Simulation summary

Q: What does r2SCAN+rVV10 give for the removal of one surface atom as SiI4(g) on Si(111):H, one H on each top Si atom, after substituting I for 7.8 H per nm² (1.15 nm² supercell) (remark: not checked against measurements; an upper bound)?
A: The energy of removal at the most favourable site found, using surface ligands where any are needed is 5.76 eV.